Calculated properties

When ordered Ge0.75Si0.25 [Pmma] is calculated with r²SCAN (remark: without LO-TO splitting), the highest phonon wavenumber at q = 0 (without LO–TO splitting) is 405 1/cm.
We ran HSE06 on Mg3Ir2ZnSi2 [P3m1] and found that its electronic density of states near the Fermi level (within about 0.2 eV) is 0.166 states/eV per atom.
We ran PET-OMat-S (machine-learned potential) on CsCl-type TiCo (+3% (110) biaxial strain, out-of-plane dimension fixed) and found that its min. optical phonon freq. at Γ (imag. as negative) is 183.8 1/cm.
When CoPtAl2 [Pmc21] is calculated with PBEsol, the average volume per atom is 13.5 Å3/atom.
We ran SG4 on CsK2InCl6 [R3] and found that its average high-frequency dielectric constant is 2.491, its directionally averaged long-wavelength refractive index is 1.578 and its birefringence n_∥ − n_⊥ relative to the optic axis is -0.005.
We ran SCAN on Mo2NbSb [P42/mmc] (remark: doubtful: it includes the strain energy of another functional's geometry) and found that its E_form is -0.11 eV atom⁻¹.
We ran PBEsol on Zn7Al [P-6m2] and found that its min. optical phonon freq. at Γ (imag. as negative) is 56.52 1/cm, its ρ_ph(300 K) in the ab plane is 14.40 micro-ohm cm, its phonon-limited resistivity along the c axis at 300 K is 12.33 micro-ohm cm, its λ_e-ph is 0.712 and its electron MFP at 300 K is 8.057 nm.
We ran SCAN+rVV10 on PdTaNbS4Se2 [Cm] and found that its electronic density of states near the Fermi level (within about 0.4 eV) is 0.147 states/eV per atom and its energy of mixing ΔE_mix (reference states: PdTa2S4Se2 and PdNb2S4Se2, both in space group C2/m) is -0.096 meV atom⁻¹.
We ran rev-vdW-DF2 on As2Se3 [P-3m1] (at 4 GPa) (remark: without LO-TO splitting) and found that its highest phonon wavenumber at q = 0 (without LO–TO splitting) is 260 1/cm.
When tungsten oxytribromide [C2/m] is calculated with r2SCAN+rVV10, the electronic density of states near the Fermi level (within about 0.2 eV) is 0.881 states/eV per atom.
When TiC [P-6m2] (on the lattice of TiN) is calculated with HISS, the calculated E_gap is 0.00 eV.
When CuPt-ordered GaAlAs2 [R3m] (+1.5% biaxial strain in the (0001) plane, other dimensions held) is calculated with r²SCAN, the energy relative to the unstrained structure is 5.668 meV atom⁻¹ and the half-trace of the in-plane stress tensor (compression negative) is 2.644 GPa.
When TiAg2 [I4/mmm] is calculated with OFR2, the magnetization M is 0.21 μB/atom.
When lead titanate [R3m] (lattice parameters set to PbHfO3 values) is calculated with PBEsol, the calculated E_gap is 2.66 eV.
When Ti2GaN [R-3m] (under +1.5% shear between [1-100] and [0001]) is calculated with HSE06, the min. optical phonon freq. at Γ (imag. as negative) is 128.1 1/cm.
When ordered Mg0.5Cd0.5Se [P4/mmm] is calculated with PBEsol, the average volume per atom is 21.4 Å3/atom.
We ran r2SCAN+D3(BJ) on Cu2VTeS3 [Cm] (+0.75% biaxial strain in the (001) plane) and found that its distance from Te to its farthest first-shell neighbor is 2.554 angstrom and its relative change in the (001) interplanar spacing is -0.839 %.
We ran LDA on InCl [Cmcm] (+1.5% biaxial strain in the (001) plane) and found that its energy relative to the unstrained structure is 0.384 meV atom⁻¹ and its half-trace of the in-plane stress tensor (compression negative) is 0.371 GPa.
When VMo3 [P4/mmm] is calculated with PBEsol, the average volume per atom is 14.7 Å3/atom.
When HfCuPd3Zn [R3m] is calculated with PBEsol, the electronic density of states near the Fermi level (within about 0.2 eV) is 0.508 states/eV per atom.
When Rb2HOBr [P2_1/m] is calculated with LDA, the average volume per atom is 23.6 Å3/atom.
We ran HSE06 on YFe2Ga2C [P4/mmm] (+1.5% (001) biaxial strain) and found that its electronic density of states near the Fermi level (within about 0.2 eV) is 0.262 states/eV per atom, its energy relative to the unstrained structure is 7.702 meV atom⁻¹ and its half-trace of the in-plane stress tensor (compression negative) is 6.029 GPa.
When Hf3InN [Pm-3m] is calculated with PBEsol, the E_form is -0.85 eV atom⁻¹.
When PbMgSeTe [R3m] is calculated with PBEsol, the m_h* (harmonic average over directions) is 0.275 mₑ, the G_Hill is 26.19 GPa, the VRH Young's modulus is 67.24 GPa, the C11 is 83.49 GPa and the C12 is 32.60 GPa.
When ordered Sn0.375Si0.125Ge0.5 [Amm2] (+1% (100) biaxial strain, out-of-plane dimension fixed) is calculated with PBEsol (remark: without LO-TO splitting), the highest phonon wavenumber at q = 0 (without LO–TO splitting) is 325 1/cm.
We ran r2SCAN+rVV10 on Ag2SnPbBr6 [Cm] (+1% (001) biaxial strain) and found that its average volume per atom is 35.3 Å3/atom.
We ran r²SCAN on SrMgAu2Si2 [P-3m1] and found that its ρλ product along [001] is 18.74 10⁻¹⁶ Ω m².
We ran HSE12s on ScTiN [P-6m2] (remark: without LO-TO splitting) and found that its highest phonon wavenumber at q = 0 (without LO–TO splitting) is 628 1/cm.
When Sr2Ag2CoO2S2 [I4/mmm] is calculated with PBEsol, the electronic density of states near the Fermi level (within about 0.2 eV) is 0.432 states/eV per atom, the spin polarisation in the vicinity of the Fermi level is -82.91 %, the G_Hill is 36.77 GPa, the VRH Young's modulus is 96.17 GPa, the C11 is 152.2 GPa and the C12 is 92.78 GPa.
We ran LDA on BaIr2Cu [R3m] (-3.6% (0001) biaxial strain) and found that its electronic density of states near the Fermi level (within about 0.2 eV) is 0.985 states/eV per atom and its mean Fermi velocity ⟨v_F⟩ is 2.816 10⁵ m/s.
We ran B1WC on ordered BeSe0.5Te0.5 [P-4m2] and found that its calculated E_gap is 2.68 eV.
When IrPd2Al4 [Cmmm] is calculated with optB88-vdW, the average volume per atom is 15.8 Å3/atom.